Simulation summary

According to WC, GeCS4 (I-4) (at the lattice parameters of GeSiS4) has a calculated lowest direct bandgap of 1.910 eV.

According to GW (G0W0@PBE), 4H-silicon carbide (under biaxial strain of -2.4% in the (0001) plane) has a calculated lowest direct bandgap of 4.188 eV. Measurements on unstrained SiC (cubic, F-43m) find a smallest direct gap of 6.0 eV (300 K).

At the WC level, Sc4InYN6 (Cm) shows a calculated lowest direct bandgap of 1.100 eV.

At the HSE06@PBE level, ordered Sn0.5Si0.5C (P-4m2) (under biaxial strain of -0.5% in the (100) plane) shows a calculated lowest direct bandgap of 2.847 eV.

At the DFT-HSE06 level, InN (P63/mmc) shows a calculated lowest direct bandgap of 0.354 eV. In experiments on InN (P63mc), the band gap is 0.7 eV (300 K, direct).

At the DFT-HSE06 level, GeTiO3 (P4mm) shows a calculated lowest direct bandgap of 4.017 eV.

At the GW (G0W0@PBE) level, scandium tantalate (P-4m2) shows a calculated lowest direct bandgap of 4.088 eV.

According to DFT-r2SCAN, BaSrBi (Imm2) (-3.6% biaxial strain in the (100) plane) (remark: doubtful: the gap is so narrow that the bands may be crossed or inverted) has a calculated lowest direct bandgap of 0.184 eV.

At the GW (G0W0@PBE) level, CuAu-ordered Ga0.5Al0.5N (P-4m2) shows a calculated lowest direct bandgap of 4.074 eV.

According to GW (G0W0@PBE), cubic lead titanate (Pm-3m) has a calculated lowest direct bandgap of 3.058 eV.

At the DFT-HSE06 level, ZrHf3S6Se2 (Pm) (under biaxial strain of +1.5% in the (001) plane) shows a calculated lowest direct bandgap of 1.483 eV.

At the DFT-r2SCAN level, GeSiAs2O (Cc) shows a calculated lowest direct bandgap of 1.246 eV.